First-principles data

r2SCAN ΔSCF on r2SCAN+rVV10 geometries predicts that a Ga atom (in C2H5Ga; bonded to C, and to 4 O of the surface) of the adsorbed product of the step O-H* + O-GaEt2* → (O)2GaEt* + C2H6 (earlier: GaEt3 binds at O-H and loses Et as C2H6) on hydroxylated β-Ga2O3(010) surface with 5.8 terminal and 5.8 bridging OH groups per nm² (adsorption density 0.73 nm⁻²) (remark: its lab check passed, but had no case like this; its calibration, in a metal, may not carry over; the product may have lower forms) has an EB(Ga 2p3/2) (adsorbate-free surface E_vac = 0, calibrated to one experimental line) of 1122.06 eV.
r2SCAN on r2SCAN+rVV10 geometries predicts that a surface Ge atom (bonded to 2 Ge, and to Mo of the adsorbate; 0.1 Å below the adsorbate-free surface's top heavy atom) beside the adsorbed product of the step MoO2Cl* → MoO2* + Cl* (earlier: MoO2Cl2 dissociates at its bond to Cl) on bare Ge(100) slab with p(2×2) dimer buckling (adsorption density 0.78 nm⁻²) (remark: the product may have lower forms) has a ground-state partial charge on Ge from Bader analysis of -0.07 e and a net Bader charge of the core-ionized germanium atom, core-hole charge included of -0.36 e.
HSE06-D3(BJ) on r2SCAN+rVV10 geometries gives a 180°-twisted heterobilayer of MgCl2 atop PtS2 sliding from the stacking sequence AbC AcB to AbC BaC (bottom-up stacking notation, uppercase anions, strained into a commensurate 1×1 cell) (remark: not checked against measurements) a change in electrostatic potential difference across the slab (vacuum above minus vacuum below) of -34.0 mV and a switchable out-of-plane polarization P_2D (half the absolute change in dipole per area) of 0.151 pC/m.
DFT (r2SCAN) predicts that diffusion of the pair of substitutional Cl and a vacancy on N sites along the (11-22) twin boundary in WC-type TaN (remark: not checked against measurements) has a barrier height for diffusive migration along [1-100] of 3.56 eV and a barrier height for diffusive migration along [11-2-3] of 3.25 eV.
HSE06 ΔSCF on r2SCAN+rVV10 geometries gives a Cl atom (bonded to Zr; one of 4 alike) of intact adsorbed ZrCl4 on amorphous SiO2 with 4.1 F per nm² (coverage 0.69 per nm²) (remark: its lab check passed, but had no case like this; one small patch, and a learned potential made the glass; the surface is metastable, as it has a lower form) an EB(Cl 2p3/2) (adsorbate-free surface E_vac = 0, calibrated to one experimental line) of 205.24 eV.
harmonic transition-state theory on optB88-vdW//rev-vdW-DF2 predicts that the reaction Rh(C2H4)2(Cp)* → Rh(C2H4)2* + (Cp)* on Rh(111) precovered with 5.1 H per nm² (1.57 nm² cell) (remark: the same calculation in rev-vdW-DF2 missed its lab check on clean surfaces' barriers; the path may rise further; any barrier to entering the layer is left out; only an estimate, as no saddle converged; may be too fast, as any rise to the separated fragments isn't counted) has a common logarithm of the reaction probability per surface collision from the gas phase at 300 °C, layer blocking not included of 0.0.
DD-PBE0 on HSE06 geometries gives Hf-site La (La(Hf)) in hafnon (hafnium silicate) (charge 0, spin 1/2, about C1 symmetry, nucleus: Si with 4 O at 1.61 to 1.66 Å, 2.85 Å from the atom with the most spin) (remark: the defect's images may have set the spin's place) a spin-up minus spin-down electron count in the atom's Voronoi cell of -0.004 electrons.
hybrid DFT (HSE06) gives In-site Pd (Pd(In)) in ZB indium phosphide (lowest-energy structure taken separately for each charge) (remark: the same atoms are lower as another defect; the spin is unsure) a relaxation volume of the defect with charge +1, electron chemical potential at the VBM of -12.0 Å3, a relaxation volume (charge state +1, electron reservoir at the CBM) of 2.1 Å3, a (dE_f/dε_∥)_min over orientations, (001) biaxial strain, tension positive, q = +1, EF = E_VBM of -7 meV/%, a (dE_f/dε_∥)_max over orientations, (001) biaxial strain, tension positive, q = +1, EF = E_VBM of 76 meV/%, a rate of change of the formation energy with uniaxial-stress tensile strain along [110], q = +1, Fermi energy at the valence band edge, lowest value over orientations of -5 meV/% and a max ∂E_form/∂ε for [110] uniaxial stress, tension positive, maximum taken over orientations, charge state q = +1, εF = VBM of 47 meV/%.
ωB97X-D3(BJ) predicts that the metathesis reaction IrCl3 + AlI3 → IrCl2I + AlClI2 in the gas phase has a R_Ir–Cl (reacting bond in reactant 1) of 2.18 angstrom, an Ir–Cl Mayer bond order in the first reactant (reacting bond) of 1.14, a net charge on the Ir atom in reactant 1 by Hirshfeld partitioning of 0.28 e, a d(Al–I) of the reacting bond in the second reactant of 2.43 angstrom, a second-reactant Mayer bond order for the Al–I bond that undergoes reaction of 1.29 and a Hirshfeld charge of the aluminum atom in the second reactant of 0.35 e.
RPBE//rev-vdW-DF2 gives NH2NH adsorbed on Mo(110) precovered with 1.1 PhMe per nm² (periodic surface cell of 1.75 square nanometres) (remark: the same calculation in rev-vdW-DF2 missed its lab check on clean surfaces) a formation energy w.r.t. NH3(g) + H2(g) of 0.66 eV.
DFT (PBEsol) predicts that Al diffusion within the Σ5 symmetric tilt grain boundary with (310) boundary plane and [001] tilt axis in fcc Ir (remark: the same calculation in r2SCAN missed its lab check) has an excess energy of Al on a substitutional site over the most favorable Al configuration there of 0.00 eV, an energy of the Al–vacancy complex on Ir sites above the most stable Al configuration there of 1.56 eV and an excess energy of interstitial or interstitialcy Al over the most favorable Al state there of 0.76 eV.
PBEsol ΔSCF on r2SCAN geometries gives a Ba–S defect pair (Ba(Hf)–S(O)) in monoclinic hafnium oxide (charge +2, on the O site with 3 Hf at 2.04 to 2.14 Å, atom: S with 2 O at 1.65 to 1.66 Å, 4 Hf at 2.47 to 3.31 Å and 1 Ba at 3.14 Å, part of the defect) (remark: such values missed their lab check, which had only other elements) a S 2p binding energy minus that of sulfur substituting for oxygen in charge state 0 of 4.65 eV.
r2SCAN+rVV10 predicts that a surface Ru atom (bonded to H, 6 Al and 4 Ru; level with the adsorbate-free surface's top heavy atom) beside intact adsorbed dicobalt hexacarbonyl tert-butylacetylene on clean RuAl(110) slab (adsorption density 1.00 nm⁻²) (remark: partly dissociated, with a bond stretched by over 18%; at best metastable, as a reacted form is lower) has a length of the Ru–H bond of 1.98 angstrom, a smallest bond length d(Ru–Al) of 2.52 angstrom, a longest Ru–Al bond length of 2.59 angstrom, a d_min(Ru–Ru) of 2.98 angstrom and a longest Ru-Ru bond distance of 3.05 angstrom.
DFT (r2SCAN) predicts that an additional atom of tantalum in TiSi2 (titanium disilicide) (Cmcm) (kick-out configuration on an Ti site) has a net Bader charge of tantalum of 1.00 e, an atomic magnetic moment of tantalum of 0 Bohr magnetons, a defect relaxation volume of 32.5 Å3, a minimum Ta-Si distance of 2.57 angstrom and a minimum Ta-Ti distance of 2.82 angstrom.
DFT (PBEsol) predicts that cleavage through a sheet of interstitial B in the (0001) plane of Co (P63/mmc) (4.78 B per nm² or 1 per 4 primitive cells of the plane, neutral cell, cut between atomic planes 1.98 Å apart) has a largest site magnetic moment with the two halves pulled rigidly apart by 2.2 Å of 1.86 Bohr magnetons and a largest magnetic moment on any atom after complete rigid separation of 1.86 Bohr magnetons.
HSE06-D3(BJ) on r2SCAN+rVV10 geometries gives single S atom on free-standing 1L h-BN with a 5-7-7-5 Stone–Wales defect (two-sided asymmetry of the relaxed defect, with one side defined as upper) (remark: r2SCAN+rVV10 missed the one such barrier measured; bonds of the sheet break open; new bonds form within the sheet; leaves out a step that changes one of the sheet's bonds; the atom heals the defect; partly strain, at r2SCAN+rVV10's lattice constant) a ΔE from the free atom to the saddle point for through-sheet diffusion of -2.31 eV and a ΔETS (permeation, pristine-sheet adatom reference) of -1.53 eV.
B2GP-PLYP-D3(BJ)//ωB97X-D3(BJ) gives the gas-phase dissociative ionization e⁻ + SiCl3(hfac) → SiCl3 + hfac⁺ (rearranged) + 2 e⁻ (hfac: hexafluoroacetylacetonato) (remark: not checked against measurements) a thermochemical reaction threshold ΔE(0 K) of 14.33 eV.
HISS gives a C vacancy near the interface of nitrided SiO2 on the polar faces of 4H-SiC (3.8 Å into the 4H-SiC from interface 1, the Si face, (0001), of 4H-SiC against nitrided SiO2, at a site bonded to 4 Si, Fermi level at the VBM of 4H-SiC, against graphite) (remark: one site in one model; not checked against measurements) an E_form(q = +2) of 1.51 eV, an E_form(q = +1) of 3.31 eV, an E_form(q = 0) of 5.26 eV, an E_form(q = -1) of 8.37 eV and an E_form(q = -2) of 11.22 eV.
r2SCAN+rVV10 predicts that an O atom (in C5H7O2; bonded to C; accepting 2 H bonds from O) of reacted acetylacetone (enol) (split into C5H7O2 (on Zr) and H (on O)) on hydroxylated monoclinic ZrO2(001), with 7.5 bridging OH per nm² (coverage 0.93 per nm²) (remark: other products may be lower) has a length of the O–C bond of 1.26 angstrom, a shortest H-bond length H···A (accepted from O) of 1.60 angstrom and a height along the surface normal, measured from the adsorbate-free slab's topmost heavy atom of 2.1 angstrom.
RPBE//rev-vdW-DF2 predicts that the reaction SiH2F* → SiH2* + F* on Si-terminated HfSi(210) (axes b < c < a) has an energy barrier for the surface reaction from the adsorbed initial state of 0.33 eV.
DFT (r2SCAN) predicts that Cl on O's site in amorphous In-Zn oxide (In:Zn = 1:3) (mean over sites) (remark: a learned potential made the glass; not checked against measurements; a lower hop is often missed; one hop doesn't show how mobile it is) has a minimum single-hop activation energy for Cl migration, q = +1 of 1.91 eV.
DFT (r2SCAN) predicts that an O atom (bonded to 2 In and 2 Ga; 2.77 Å from the defect) at an O vacancy (charge +2; the missing O was bonded to 1 In and 2 Ga; nearest metals Ga at 2.4 Å, In at 2.5 Å, Ga at 3.4 Å, In at 3.4 Å and Ga at 3.4 Å) in amorphous phase of In-Ga-Zn-O with 2:3:1 cation stoichiometry (remark: such values missed their lab check; a learned potential made the glass; includes a lasting rearrangement of the glass; the sign means little, as η is near 1) has a nuclear quadrupole coupling constant C_Q of ¹⁷O of 2.62 MHz and an electric-field-gradient (EFG) asymmetry η of 0.91.
r2SCAN+rVV10//rev-vdW-DF2 predicts that the reaction SiH4* → SiH3* + H* on Si/Ti-terminated Ti5Si3(0001) (remark: not checked against measurements; run without spin, with rev-vdW-DF2's change with spin added; the program warned about an electronic state) has a reaction energy at infinite separation of the adsorbed species of -1.08 eV.
r2SCAN on r2SCAN+rVV10 geometries predicts that an O atom (in C5O5W; bonded to C; one of 2 alike) of reacted W(CO)6 (split into C5O5W (on Ta) and CO (on Ta)) on adsorbate-free Ta(110) (adsorption density 0.81 nm⁻²) (remark: other products may be lower; a charge-transfer final state, so the main line may lie higher) has a net Bader charge of the core-ionized oxygen atom, core-hole charge included of -0.72 e and a gain in QTAIM electron population of the adsorbate due to the core hole (exaggerates the charge transfer) of 0.87.